[PBEsol] orthorhombic potassium titanium zirconium oxide (KTiZr2O6) (Amm2, no. 38) (remark: doubtful): DOS near EF (about ±0.4 eV) = 0.377 states/eV per atom, near-EF spin polarization = 65.55 %
[r²SCAN] Mo3B2 (P4/mbm), neutral B interstitial, 30-atom cell: DOS near EF (about ±0.4 eV) = 0.493 states/eV per atom
[revPBE] trigonal GeSi4C (P3m1, no. 156), neutral C_i center, 24-atom host supercell: DOS near EF (about ±0.4 eV) = 0.202 states/eV per atom
[LAK] tetragonal Re2Al intermetallic (I4/mmm, no. 139): DOS near EF (about ±0.4 eV) = 0.421 states/eV per atom
[PBE] hexagonal MnB2 (manganese diboride) (P6/mmm, no. 191), Co_Mn center, 1 out of 8 (remark: not the ground state): DOS near EF (about ±0.4 eV) = 0.427 states/eV per atom, near-EF spin polarization = -9.21 %, net spin magnetization integrated over the cell = 11.81 μ_B, max. atomic spin moment ms = 1.915 μ_B
[LDA] rhombohedral PdAu intermetallic (R-3m, no. 166), neutral Pd_Au center, 32-atom host supercell (remark: doubtful): DOS near EF (about ±0.4 eV) = 0.714 states/eV per atom
[r²SCAN] WFe2B3 (Amm2), neutral W vacancy, 36-atom cell: DOS near EF (about ±0.4 eV) = 0.428 states/eV per atom, near-EF spin polarization = -24.52 %, net spin magnetization integrated over the cell = 24.98 μ_B, max. atomic spin moment ms = 2.207 μ_B
[r²SCAN] monoclinic La3Al11 intermetallic (C2/m, no. 12), Y_La center (site 2 of 2), 1 out of 6: DOS near EF (about ±0.4 eV) = 0.325 states/eV per atom
[r²SCAN] monoclinic Ta6NbRu5Cu2 intermetallic (Pm, no. 6), Au_Ru center (site 3 of 5), 1 out of 10: DOS near EF (about ±0.4 eV) = 0.610 states/eV per atom
[GFN1-xTB (tight binding)] orthorhombic CSi3 (Fmm2, no. 42): DOS near EF (about ±0.4 eV) = 0.059 states/eV per atom
[RPBE] cubic Ni2Si (dinickel silicide) (Fm-3m, no. 225), neutral V_Ni center, 24-atom host supercell (remark: doubtful): DOS near EF (about ±0.4 eV) = 0.553 states/eV per atom
[PBE+D3(BJ)] trigonal Pt3S2Se4 (P-3m1, no. 164), neutral Se_Pt center (next to 3 S and 3 Se), 36-atom host supercell (remark: doubtful: the average over energy may be far from the value at the Fermi level itself, and can even change the other way): DOS near EF (about ±0.4 eV) = 0.234 states/eV per atom